First-principles data

We ran DFT-r2SCAN on a missing nitrogen atom (VN) in 2H-AlN (net charge +1 e) (remark: such values missed their lab check) and found that its average initial-state N 1s core-level shift (CLS, binding-energy scale) from pristine bulk for 8 atoms in the shell 3.1 Å from the defect center, lower in value of the shell's 2 environments is 0.62 eV and its initial-state N 1s core-level binding energy shift relative to the pristine crystal, averaged over 3 atoms at 3.1 Å from the defect center (higher value of 2 inequivalent site types at that distance) is 0.68 eV. When a niobium dopant on a gallium site (NbGa) in wurtzite GaN in No. 186 (net charge +2 e) is calculated with DFT-r2SCAN (remark: such values missed their lab check), the average initial-state N 1s core-level shift (CLS, binding-energy scale) from pristine bulk for 3 atoms in the shell 1.9 Å from the defect center, lower in value of the shell's 2 environments is 1.32 eV, the initial-state N 1s core-level binding energy shift relative to the pristine crystal for an atom 1.9 Å from the defect center (higher value of 2 inequivalent site types at that distance) is 1.39 eV and the initial-state N 1s BE shift vs. pristine bulk (one atom, 3.2 Å from defect center) is 0.91 eV.